Calculated properties

Calculations on zirconium at the Σ13 (431)[$\bar{1}$11] symmetric tilt boundary of body-centered cubic Mo (ground-state solute position, one solute per 1.01 nm² of boundary) with DFT (r2SCAN) yield a nearest Mo neighbour distance from the Zr solute of 2.78 Å, a Bader charge of the Zr solute of 1.32 e and a Voronoi polyhedral volume of the Zr solute atom of 18.9 Å³.